DFT results

Be$_{2}$Re, thin film exposing the (10-10) face, about 11 Å thick, with Hf for the outermost Be
functional: MS-PBEl
mean density of states in a window of roughly ±0.2 eV centred on E$_{F}$: 0.485 states/eV per atom

mercury sulfide (space group Pmn2$_{1}$), (100) slab, 15.3 Å film
functional: DFT-HSE06
electron affinity: 4.4 eV

YCu$_{4}$Al$_{2}$ (space group I4/mmm)
functional: DFT-PBEsol
reflectivity R(λ = 589 nm): 51.74 %
real part of the complex refractive index at 589 nm: 3.143
extinction coefficient k at 589 nm: 2.981
real part of the complex refractive index at 193 nm: 1.120
extinction coefficient k at 193 nm: 1.962

Fe3Pt2Ni (space group C2/m), (010) surface, 7.9 Å film
functional: DFT-HSE06
net magnetization: 1.9 μ_B/atom

8H-zinc sulphide, Re$_{\mathrm{Zn}}$ (site 2 of 4), 1 in 24
functional: SevenNet-0 (machine-learned potential)
substitution energy: 3.5 eV

EuCuOSe (space group P4/nmm), (100) slab, 7.8 Å film
functional: DFT-HSE06
E$_{vac}$ − E$_{F}$: 4.2 eV

In$_{6}$Al$_{3}$GaP$_{2}$As$_{8}$ (space group C2)
functional: DFT-r2SCAN
cell volume per atom: 26 A^3/atom

V$_{2}$RhC (space group P6$_{3}$/mmc), Vac$_{\mathrm{V}}$ (q = 0), 32-atom cell
functional: DFT-HSE06
mean density of states in a window of roughly ±0.4 eV centred on E$_{F}$: 0.573 states/eV per atom

Y$_{6}$CoBr$_{10}$ (space group P-1), (001) slab, 8.4 Å film
functional: DFT-r2SCAN
electron affinity: 3.7 eV

Ga2BAs2Sb (space group Cm), Zn substituting for B, 1 in 5
functional: DFT-r2SCAN
cell length a: 6.861 Å
lattice parameter b: 11.76 Å
cell parameter along the c axis: 3.936 Å
mean dopant–neighbour distance over the 4 closest atoms: 2.469 Å
relative change in mean atomic volume: 2.832 %

CdTiTeO6 (space group P312), (11-20) surface, 7.7 Å film
functional: r2SCAN+D3(BJ)-ATM
IP: 7.7 eV

Ti$_{3}$ZnCN (space group P-3m1), Si$_{\mathrm{C}}$, 1 in 8
functional: DFT-r2SCAN
cell length a: 3.080 Å
cell parameter along the c axis: 18.24 Å
mean dopant–neighbour distance over the 6 closest atoms: 2.318 Å
relative change in mean atomic volume: 2.256 %

CuCrSnSe$_{4}$ (space group Imma)
functional: DFT-PBEsol
net magnetization: 0.4 μ_B/atom

Au2Ag7PdSn2 (space group Cm)
functional: DFT-HSE06
mean density of states in a window of roughly ±0.4 eV centred on E$_{F}$: 0.251 states/eV per atom

A15 Mo$_{3}$Ge, Ta$_{\mathrm{Ge}}$, 1 in 8
functional: r2SCAN+SOC
mean density of states in a window of roughly ±0.4 eV centred on E$_{F}$: 0.522 states/eV per atom

delafossite silver indium oxide, Cr$_{\mathrm{In}}$, 1 in 7
functional: DFT-PBEsol
net magnetic moment of the simulation cell (spin only): 2.972 μ_B
maximum site-projected spin moment: 2.479 μ_B

K$_{2}$NaH$_{3}$Cl$_{6}$ (space group C2/m)
functional: DFT (LDA)
remark: doubtful: it includes the strain energy of another functional's geometry
excess enthalpy over a mechanical mixture of R-3m KHCl$_{2}$ and R-3m NaHCl$_{2}$: 2.142 meV atom⁻¹

TaV$_{5}$C$_{6}$ (space group C2/m)
functional: r2SCAN+D3(BJ)
mean density of states in a window of roughly ±0.4 eV centred on E$_{F}$: 0.520 states/eV per atom

Zn$_{2}$OS (space group I-42d), (110) slab, 3.5 Å film
functional: DFT-HSE06
calculated direct gap E$_{g}$,dir: 4.013 eV

Ti$_{2}$Fe$_{3}$Pt$_{4}$ (space group C2/m)
functional: DFT-r2SCAN
compression modulus: 204 GPa

YCoGe$_{2}$ (space group Cmcm), (001) slab, 4.1 Å film
functional: DFT-HSE06
mean density of states in a window of roughly ±0.2 eV centred on E$_{F}$: 0.550 states/eV per atom

UOs2Si2 (space group C2/m), neutral Si vacancy, 30-atom cell, from the pure elements
functional: DFT-r2SCAN
remark: doubtful: it includes the strain energy of another functional's geometry
ΔE$_{f}$: 4.8 eV

SrV2O6 (space group C2/m), Ag substituting for Sr, 1 in 6
functional: SOGGA11
remark: doubtful: it includes the strain energy of another functional's geometry
substitution energy: 6.9 eV

Co$_{3}$NiSi$_{2}$ (space group Pmn2$_{1}$), Ir$_{\mathrm{Co}}$ (site 2 of 3), 1 in 12
functional: PBEsol+DMFT
highest long-lived on-site d-electron moment in the paramagnetic (PM) phase: 0.380 μ_B
highest instantaneous on-site magnetic moment of the d electrons: 1.420 μ_B

D03 Fe$_{3}$Ga
functional: v2-sregTM
mean density of states in a window of roughly ±0.4 eV centred on E$_{F}$: 0.908 states/eV per atom
spin polarization near E$_{F}$: -39.46 %
maximum site-projected spin moment: 2.332 μ_B
observed: ordered moment 2.18 μB (for Fe, 298 K, site D)

TaSi$_{2}$C$_{3}$ (space group Cmc2$_{1}$), (110) slab, 14.8 Å film
functional: DFT-r2SCAN
mean nearest-neighbour distance: 1.884 Å
height difference between the highest and lowest nuclei in the film: 13.24 Å
shortest interatomic contact: 1.792 Å

ordered AgCl$_{0.5}$Br$_{0.5}$ (space group I-42d), (110) slab, 6.4 Å film
functional: HSEsol
IP: 7.3 eV

MoSi2-type Ti$_{2}$Pd, Re$_{\mathrm{Ti}}$, 1 in 18
functional: DFT (LDA)
mean density of states in a window of roughly ±0.4 eV centred on E$_{F}$: 0.910 states/eV per atom

Cd$_{4}$Mg$_{3}$ZnO$_{8}$ (space group P1)
functional: DFT-r2SCAN
cell volume per atom: 14 A^3/atom

Zn$_{2}$GaNO$_{2}$ (space group Cmc2$_{1}$), Pb$_{\mathrm{Ga}}$, 1 in 6
functional: DD-RSH-CAM
calculated width of the largest electronic gap close to E$_{F}$: 1.327 eV
calculated E$_{gap}$ (HOMO-LUMO): 0.706 eV
maximum site-projected spin moment: 0.232 μ_B

Mg$_{2}$AgGaS$_{4}$ (space group I-42m)
functional: DFT-PBEsol
total (electronic + ionic) dielectric constant: 8

Ag$_{2}$CdSiTe$_{4}$ (space group I-42m), (100) slab, 12.5 Å film
functional: DFT-HSE06
mean nearest-neighbour distance: 2.598 Å
height difference between the highest and lowest nuclei in the film: 12.89 Å
shortest interatomic contact: 2.454 Å